Crystal, Symmetry, Case, Theory, Remark, Result
amorphous InGaZnO_x (In/Ga/Zn molar ratio 2/3/1), -, "O atom (neighbours Ga at 1.82 Å (which has 4 O), In at 2.13 Å (5 O), In at 2.15 Å (6 O); 3.06 Å from the defect) at interstitial H (charge -1; as H on metal; nearest metals In at 1.9 Å, In at 2.0 Å, Ga at 2.7 Å, In at 3.1 Å and Zn at 3.2 Å)", HSE06 on r2SCAN geometries, such values missed their lab check; a learned potential made the glass; usually not the lowest form at this charge; includes a lasting rearrangement of the glass, quadrupole coupling C_Q of ¹⁷O 5.07 MHz; field-gradient asymmetry η 0.41
"reconstructed NH2,NH-terminated amorphous Si3N4 after addition of HF at 0.9 per nm²", -, "recoil ejection of SiF from the surface, kick along the outward normal to the group SiF as a whole, which has 3 Si-N bonds to the surface and whose Si lies 2.60 Å below the highest atom, 1.16 nm² cell at 0 K, one trajectory after a recoil of 17.08 eV, the departing fragment being the kicked atoms with any ligands that hung on them, less any that have broken away", r2SCAN molecular dynamics, a learned potential made the glass, rise of the departing fragment (at 88.47 fs) 3.51 Å; rise of the departing fragment (at 113.37 fs) 4.01 Å; rise of the departing fragment (at 144.12 fs) 4.51 Å; rise of the departing fragment (at 182.4 fs) 5.01 Å
tantalum nitride (TaN), P-6m2, "vacancy-mediated Ca diffusion, on Ta's site, paired with a vacancy of Ta", DFT-r2SCAN, this method missed its lab check; a structure wasn't relaxed in its final electronic state, activation energy of diffusion at a fixed vacancy concentration 3.00 eV
zirconium nitride (ZrN), Fm-3m, "dissolved Rh, rich limits set by the pure elements or spontaneous vacancies, ignoring other compounds", DFT-r2SCAN, this method missed its lab check, "equilibrium activation energy of diffusion by Zr vacancies, from its most stable site (Zr-rich) 6.33 eV; equilibrium activation energy of diffusion by N vacancies, from its most stable site (Zr-rich) 3.30 eV; equilibrium activation energy of diffusion by Zr vacancies, from its most stable site (N-rich) 2.61 eV; equilibrium activation energy of diffusion by N vacancies, from its most stable site (N-rich) 8.44 eV"
amorphous In-Ga oxide (In:Ga = 1:1), -, "In atom (bonded to 5 O at 2.05 to 2.37 Å) (the lower in coupling of 2 such), defect-free, quenched sample 8", r2SCAN with semicore states, "such values missed their lab check, which had only other elements; a learned potential made the glass", quadrupole coupling C_Q of ¹¹⁵In -282 MHz
InGaZnO4, P2/m, "W on In's site next to a vacancy of Zn, Ga and Zn ordered in rows, charge 0, spin 1/2, on the In site with 6 O at a mean 2.19 Å, about C1 symmetry, nucleus: W with 7 O at 1.87 to 2.60 Å, part of the defect and with the most spin", r2SCAN on HSE06 geometries, sensitive to the k-mesh, net spin on the atom (in its Voronoi cell) 0.730 electrons
an O vacancy with added H near the interface of amorphous La2O3 on amorphous SiO2, -, 1.6 Å into the amorphous SiO2 from interface 1, TASK, one site in one model; a metastable level in HSE06; the same calculation in HSE06 missed its lab check, transition level above valence band of amorphous La2O3 (0/-1) 2.65 eV
lone H atom on free-standing graphene missing two adjacent carbon atoms, -, -, r2SCAN+rVV10, barely checked against measurements; bonds of the sheet break open, energy relative to ½ H2 (at its deepest site) -0.38 eV; energy relative to an adatom on the pristine sheet (at its deepest site) -1.86 eV
"hydroxylated m-HfO2(-111) surface with terminal OH, bridging OH and H2O coverages of 2.3, 2.3 and 2.3 nm⁻²", -, "O atom (in C4H10AlO; bonded to C and Al, and to Hf of the surface) of the adsorbed product of the step O-H* + AlMe2(OiPr) → O-AlMe(OiPr)* + CH4, coverage 0.76 per nm²", PBEsol ΔSCF on r2SCAN+rVV10 geometries, not checked against measurements; the product may have lower forms, core-level O 1s binding-energy shift (relative to O bonded to C and Al in gaseous AlMe2(OiPr)) -0.31 eV
"elementary step SiCl4* → SiCl3* + Cl* on NiSi(111) (Ni/Si termination, CO precoverage 6.9 nm⁻²)", -, 1.16 nm² cell, r2SCAN+rVV10//rev-vdW-DF2, the same calculation in rev-vdW-DF2 missed its lab check on clean surfaces' barriers; the surface itself rearranges, "activation barrier from the adsorbed reactant 1.83 eV; energy of the transition state relative to the gas-phase reactant 1.27 eV; energy of the transition state less that on the clean surface, both relative to the gas 1.10 eV"
amorphous SiO2 with a surface OH density of 4.1 nm⁻², -, "band of the skeletal bend at C bonded to three C and Ru (mixed with the antisymmetric Ru-C stretch of CH bonded to two C and Ru; one mode per cell) at the reacting site before the step O-H* + O-Ru(EtCp)* → (O)2Ru* + EtCpH (earlier: Ru(EtCp)(dmpd) binds at O-H and loses dmpd as Hdmpd; dmpd = 2,4-dimethylpentadienyl), 1.5 nm² cell", DFT-PBEsol, "such values missed their lab check in r2SCAN+rVV10; one small patch, and a learned potential made the glass", harmonic wavenumber 587 cm-1
CH3O on Mo(110) in the presence of preadsorbed EtCp (2.3 ligands/nm²), -, 1.75 nm² cell, optB88-vdW//rev-vdW-DF2, the same calculation in rev-vdW-DF2 missed its lab check on clean surfaces, "formation energy (against CH4(g), H2O(g) and H2(g)) -0.21 eV"
"TiN/Al0.86B0.14N/TiN stack in short circuit ((0001)-oriented wurtzite film, N-terminated (111) electrodes)", -, "8 cation planes thick, ordered alloy with zigzag chains of the rarer cation, rock-salt TiN strained to fit the film, single domain, at the interface that the polarization points away from", r2SCAN+rVV10, not checked against measurements; an electrode reconstructed; an interface reacted, areal density of contacts from the film's N to the electrode's Ti 10.8 per nm²; shortest length of contacts from the film's N to the electrode's Ti 1.94 Å; mean length of contacts from the film's N to the electrode's Ti 2.09 Å; areal density of contacts from the film's B to the electrode's Ti 1.8 per nm²; shortest length of contacts from the film's B to the electrode's Ti 2.47 Å; mean length of contacts from the film's B to the electrode's Ti 2.47 Å
cubic Y2O3, Ia-3, "Zn_Y, on the Y site with 6 O neighbours at a mean 2.28 Å, net spin 3 μB at charge +2 and 2 μB at charge +1, in a metastable form at charge +2", DD-r2SCAN, the same atoms are lower as another defect; the host itself traps this carrier about as well, transition level above valence band (+2/+1) 0.72 eV; transition level below conduction band (+2/+1) 6.10 eV
Si(110) covered with hydrogen except at the reacting site, -, "band of the symmetric Ge-Cl stretch of Cl bonded to Ge (mixed with the Ge-Si stretch of Si bonded to Ge and three Si; motion of the slab's own bonds; one mode per cell) at the reacting site after the step GeCl4(g) → GeCl3* + Cl* (at two bonded surface atoms (bare Si and bare Si)), 1.3 nm² cell", r2SCAN+rVV10, "not checked against measurements; the product may have lower forms; less sure, as it couples to atoms that were held", "infrared intensity (per cell, field normal to the surface) 7.5 km/mol"
amorphous In-Zn oxide (In:Zn = 2:1), -, "96 O atoms, defect-free, quenched sample 5", r2SCAN with semicore states, such values missed their lab check; a learned potential made the glass, mean size of the quadrupole coupling C_Q of ¹⁷O (over all) 2.74 MHz; mean size of the quadrupole coupling C_Q of ¹⁷O (over the 19 bonded to 3 metals) 4.46 MHz; mean size of the quadrupole coupling C_Q of ¹⁷O (over the 74 bonded to 4 metals) 2.31 MHz; mean size of the quadrupole coupling C_Q of ¹⁷O (over the 3 bonded to 5 metals) 2.48 MHz